Computed values

transition-state theory on r²SCAN+rVV10 predicts that the reaction Mo(CO)6 → MoC6O6(NH2)* (in which the surface's Si-N bond parts, with what it took from the surface in brackets) at a full inhibitor layer of acetic acid (bound by AcOH + NH2* → C2H3O2* + NH3; 4.3 per nm²) on amorphous Si3N4 with surface densities of 4.3 NH2 and 4.3 NH per nm² (cell footprint 1.16 nm², gas pressure set to 10 Pa) (remark: not checked against measurements; its edge-sharing tetrahedra may be unusually reactive; one patch of a glass that a learned potential made; the slab has a lower form; with estimated vibrations) has a log₁₀ of the Arrhenius prefactor for the surface reaction starting from the adsorbed state, in s⁻¹, at 250 °C of 12.2 and a log10(k/s⁻¹) from the adsorbed state at 250 °C of -3.5.

transition-state theory on r²SCAN+rVV10 predicts that the reaction Hf(MeCp)2Me(OMe) → Hf(MeCp)2(OMe)* + Me* (Hf(MeCp)2Me(OMe) = methoxo(methyl)bis(methylcyclopentadienyl)hafnium) at a full inhibitor layer of ethanol (bound by EtOH → C2H5O* + ½ H2; 6.7 per nm²) on bare W(110) (1.48 nm² cell, gas at 10 Pa) (remark: not checked against measurements; an unconfirmed saddle; the inhibitors move aside, over an unknown barrier; with estimated vibrations) has a log₁₀ of the Arrhenius prefactor for the surface reaction starting from the adsorbed state, in s⁻¹, at 250 °C of 9.7 and a log10(k/s⁻¹) from the adsorbed state at 250 °C of -15.1.